{"compound": "TiTe", "space_group": "I41md", "system": "neutral Ti vacancy, 36-atom cell, Te-rich", "method": "DFT-PBEsol", "E_form [eV]": 0.02}
{"compound": "monoclinic Cu2Pt5Nb", "space_group": "C2/m, No. 12", "system": "neutral Pt on the Cu site (PtCu), 32-atom simulation cell, with respect to the elemental phases", "method": "BEEF-vdW", "remark": "doubtful: it includes the strain energy of another functional's geometry", "E_form [eV]": 0.69}
{"compound": "rhombohedral GaIr3La2", "space_group": "R-3m, No. 166", "system": "neutral vacant La site (VLa), 24-atom simulation cell, with respect to the elemental phases", "method": "optB88-vdW", "remark": "doubtful: it includes the strain energy of another functional's geometry", "E_form [eV]": 2.15}
{"compound": "BaCaZnS3", "space_group": "Cmcm", "system": "neutral Ca interstitial, 36-atom cell, from the pure elements", "method": "DFT (r2SCAN)", "E_form [eV]": 1.83}